Q: What does ωB97M-V//r2SCAN+rVV10 give for the reaction Ge2H6(g) + Cl* → GeH3* + GeH3Cl(g) (exchange with a surface group; the two bonds swap partners) at a surface Si atom on Cl-covered Si(001)-2×1 (2.36 nm² cell) (remark: not checked against measurements; includes a rearrangement after desorption; other bonds change too; the product isn't quite the equation's)?
A: The desorption energy of the volatile product is 0.04 eV.

Task: estimate the rev-vdW-DF2//r2SCAN+rVV10 result for the etch step (*O)3Si(CH3) + HF(g) + HF(g) → (*O)2SiF(CH3) + *OH + HF(g) (HF breaking the Si-O back bond, with a second HF as the proton's relay) on a-SiO2 (4.1 Si-CH3/nm²) (Si site with initial Si-O bond lengths of 1.62, 1.64 and 1.67 Å and Si-C of 1.85 Å, cleavage of the 1.62 Å bond, 1.45 nm² surface cell) (remark: not checked against measurements; a better way to the gas may need less; may include the release of crowding strain; one patch of a glass that a learned potential made; one site of one small amorphous model).
Answer: E_des of the gaseous product 0.36 eV

Task: estimate the rev-vdW-DF2//r2SCAN+rVV10 result for the reaction O-H* + Ti(OiPr)4 → O-Ti(OiPr)3* + iPrOH (first ligand exchange) on hydroxylated monoclinic HfO2(-111) surface with terminal and bridging OH densities of 2.3 and 2.3 nm⁻², respectively (surface supercell of 1.31 nm²) (remark: not checked against measurements; includes a rearrangement after desorption).
Answer: desorption energy of the volatile product -0.41 eV